Simulation summary

formula	system	theory	remark	¹⁷O quadrupole coupling constant (C_Q) [MHz]
reduced-density amorphous InGaZnO4 (ρ = 5.53 g cm⁻³)	O atom (bonded to 2 In and 2 Zn; 2.68 Å from the defect) at interstitial H (charge -1; as H on metal; nearest metals Zn at 1.7 Å, In at 1.9 Å, Zn at 2.9 Å, In at 2.9 Å and In at 3.4 Å)	HSE06 on r²SCAN geometries	such values missed their lab check; a learned potential made the glass; usually not the lowest form at this charge	1.80